DFT results

SrPbP (P-6m2)
functional: PBE
density: 6.033 g/cc
average nearest-neighbor distance: 3.063 Å
a-axis length: 4.875 Å
unit-cell parameter c: 4.357 Å
mean distance d_avg of the 3 nearest atoms from the Pb site: 2.815 Å

MnGe2 (Fmmm)
functional: PBEsol
remark: not the ground state
density: 7.841 g/cc
average nearest-neighbor distance: 2.513 Å
a-axis length: 4.948 Å
cell parameter along the b axis: 8.269 Å
unit-cell parameter c: 8.291 Å
mean distance d_avg of the 10 nearest atoms from the Mn site: 2.521 Å

rock-salt ZnTe
functional: LDA
density: 7.255 g/cc
average nearest-neighbor distance: 2.806 Å
a-axis length: 5.611 Å
mean distance d_avg of the 6 nearest atoms from the Zn site: 2.806 Å
lab value: ZnTe (F-43m): density = 5.636 g/cm³ (300 K)

ordered In0.75Ga0.25Se (I422)
functional: PBEsol
density: 5.975 g/cc
average nearest-neighbor distance: 2.791 Å
a-axis length: 7.787 Å
unit-cell parameter c: 6.692 Å
mean distance d_avg of the 2 nearest atoms from the Se site: 2.619 Å

GeTeSe4 (Cmmm), P = 6 GPa
functional: PBEsol
density: 5.959 g/cc
average nearest-neighbor distance: 2.542 Å
relative change in volume ΔV/V0: -8.960 %

NaCl (P63/mmc)
functional: PBEsol
density: 1.804 g/cc
average nearest-neighbor distance: 2.728 Å
a-axis length: 4.725 Å
unit-cell parameter c: 5.566 Å
mean distance d_avg of the 4 nearest atoms from the Na site: 2.742 Å
lab value: NaCl (rock salt, Fm-3m): density = 2.17 g/cm³

ordered KCl0.5I0.5 (P4/mmm)
functional: r2SCAN
density: 2.578 g/cc
average nearest-neighbor distance: 3.382 Å
a-axis length: 4.786 Å
unit-cell parameter c: 6.765 Å
mean distance d_avg of the 6 nearest atoms from the K site: 3.384 Å

Ta2LaLuO8 (P2)
functional: PBE
density: 8.360 g/cc
average nearest-neighbor distance: 2.002 Å
a-axis length: 5.215 Å
cell parameter along the b axis: 5.708 Å
unit-cell parameter c: 5.393 Å
angle β between the conventional lattice vectors a and c: 95.97 deg

ordered AgGa0.5Al0.5S2 (Aem2)
functional: PBEsol
density: 4.356 g/cc
average nearest-neighbor distance: 2.295 Å
a-axis length: 7.919 Å
cell parameter along the b axis: 7.817 Å
unit-cell parameter c: 10.86 Å

MnFeAgO4 (Imma)
functional: PBE
remark: not the ground state
density: 5.750 g/cc
average nearest-neighbor distance: 1.990 Å
a-axis length: 5.942 Å
cell parameter along the b axis: 6.093 Å
unit-cell parameter c: 9.018 Å
mean distance d_avg of the 4 nearest atoms from the Ag site: 2.198 Å

SnCdZn4O6 (Cm)
functional: PBE
density: 5.841 g/cc
average nearest-neighbor distance: 2.030 Å
a-axis length: 12.74 Å
cell parameter along the b axis: 3.351 Å
unit-cell parameter c: 8.262 Å
angle β between the conventional lattice vectors a and c: 108.4 deg

HfSnZr2O8 (I-42m)
functional: PBE
density: 7.230 g/cc
average nearest-neighbor distance: 2.049 Å
a-axis length: 5.123 Å
unit-cell parameter c: 10.63 Å
mean distance d_avg of the 4 nearest atoms from the Hf site: 2.150 Å

TiSrO3 (R3m)
functional: PBEsol
density: 5.153 g/cc
average nearest-neighbor distance: 2.060 Å
a-axis length: 5.507 Å
unit-cell parameter c: 6.753 Å
shortest Ti nearest-neighbor distance: 1.902 Å
lab value: TiSrO3 (Pm-3m): density = 5.122 g/cm³ (293 K)

HfO2 (Pbcn)
functional: PBEsol
density: 9.691 g/cc
average nearest-neighbor distance: 2.028 Å
a-axis length: 4.882 Å
cell parameter along the b axis: 5.696 Å
unit-cell parameter c: 5.188 Å
mean distance d_avg of the 6 nearest atoms from the Hf site: 2.081 Å
lab value: HfO2 (tetragonal, P42/nmc): density = 10 g/cm³ (high-temperature form)

PbSi5C3Ge3 (P3m1)
functional: PBEsol
density: 4.960 g/cc
average nearest-neighbor distance: 2.084 Å
a-axis length: 3.593 Å
unit-cell parameter c: 18.01 Å
mean distance d_avg of the 3 nearest atoms from the Pb site: 2.241 Å

AlAsO4 (I-4)
functional: PBEsol
density: 2.776 g/cc
average nearest-neighbor distance: 1.706 Å
a-axis length: 5.122 Å
unit-cell parameter c: 7.566 Å
mean distance d_avg of the 4 nearest atoms from the As site: 1.696 Å
lab value: AlAsO4 (trigonal, P3121): density = 3.25 g/cm³ (298 K)